[HISS] Pt2Te (space group P63/mmc): DOS within ~0.2 eV of E_F = 0.361 states/eV per atom
[PBEsol] LuNi4In (space group F-43m): DOS within ~0.2 eV of E_F = 0.755 states/eV per atom
[vdW-DF-cx] cubic Laves phase ZrCo2: DOS within ~0.2 eV of E_F = 1.240 states/eV per atom
[r²SCAN+SOC] Si4GeSn3 (space group Cmm2): DOS within ~0.2 eV of E_F = 0.016 states/eV per atom
[r²SCAN+SOC] RuRh3 (space group P-6m2): DOS within ~0.2 eV of E_F = 1.312 states/eV per atom
[PBEsol] V6Zn2C (space group Immm), lattice fixed to that of V6Al2C: DOS within ~0.2 eV of E_F = 0.698 states/eV per atom
[rVV10] ZrAuCl6 (space group P-1), (010)-plane biaxial strain: -3%: DOS within ~0.2 eV of E_F = 0.587 states/eV per atom, strain energy per atom = 10.49 meV/atom, average of the two in-plane principal stresses (tension taken as positive) = -2.283 GPa
[PBEsol+SOC] ScRh2Pt (space group P4/mmm): DOS within ~0.2 eV of E_F = 0.872 states/eV per atom
[r²SCAN] YPt2Zn3 (space group Imm2), on the lattice of YPt2Au3: DOS within ~0.2 eV of E_F = 0.376 states/eV per atom, ħω_p (directional average) = 4.023 eV, ρ_0λ averaged over transport directions = 18.10 10⁻¹⁶ Ω m²
[HSE06] VMo3 (space group Immm): DOS within ~0.2 eV of E_F = 0.359 states/eV per atom, average electron speed at the Fermi level = 8.277 10⁵ m/s, isotropic shear modulus μ (Hill approximation) = 118.0 GPa, isotropic Young's modulus in the Voigt–Reuss–Hill (VRH) scheme = 309.1 GPa, ν_VRH = 0.310, polycrystalline longitudinal elastic wave velocity v_l = 6.713 km s⁻¹
[PBEsol] VW3 (space group Fm-3m): DOS within ~0.2 eV of E_F = 0.416 states/eV per atom, average electron speed at the Fermi level = 7.118 10⁵ m/s, ħω_p (directional average) = 7.135 eV, ρ_0λ averaged over transport directions = 8.530 10⁻¹⁶ Ω m²
[HSE06] PdAu (space group C2/m): DOS within ~0.2 eV of E_F = 0.318 states/eV per atom, average electron speed at the Fermi level = 7.073 10⁵ m/s
[r²SCAN] Hf2PdAg (space group Fm-3m): DOS within ~0.2 eV of E_F = 1.062 states/eV per atom, average electron speed at the Fermi level = 3.869 10⁵ m/s
[PBEsol] YNiSi (space group P4/nmm): DOS within ~0.2 eV of E_F = 0.915 states/eV per atom, isotropic shear modulus μ (Hill approximation) = 55.75 GPa, isotropic Young's modulus in the Voigt–Reuss–Hill (VRH) scheme = 142.3 GPa, c11 = 188.5 GPa, c12 = 59.23 GPa, c13 = 74.78 GPa
[AM05] W3Ru (space group Pm-3m): DOS within ~0.2 eV of E_F = 0.932 states/eV per atom, average electron speed at the Fermi level = 6.040 10⁵ m/s
[r²SCAN-L] Ni2AuSn (space group Cmcm): DOS within ~0.2 eV of E_F = 0.544 states/eV per atom